Calculated properties

| Compound | Symmetry | Method | Formation energy per atom [eV atom⁻¹] |
|---|---|---|---|
| AlMo(BO3)2 | R-3 | hybrid DFT (HSE06) | -2.5 |